Formula, Space group, System, Functional, Result
ordered GaSe0.5S0.5, P-3m1, -, r2SCAN+rVV10, shear modulus 21 GPa; Young's modulus 53 GPa
LaNiCuGe2, P4/nmm, -, r²SCAN, density 7.71 g/cm³; energy above competing phases -14 meV/atom; cohesive energy 4.71 eV/atom; states at Fermi level 0.41 per eV per atom
CsH2PO2, Pnma, -, QSGW, least direct gap by QSGW 10.53 eV
ZnAl2O4, R-3, (10-11) slab, r²SCAN, surface energy 1.59 J/m2
CaRh2B2, Fddd, -, r²SCAN, formation energy -0.70 eV/atom
YbBr2, Fm-3m, -, r²SCAN, magnetic moment 0.00 μB/atom
Dy3Pd2In3, Cmcm, -, r2SCAN+rVV10, density 9.38 g/cm³; energy above competing phases 100 meV/atom; states at Fermi level 0.70 per eV per atom
BaHo2NiO5, Immm, (015) surface, r2SCAN+U, surface energy 1.14 J/m2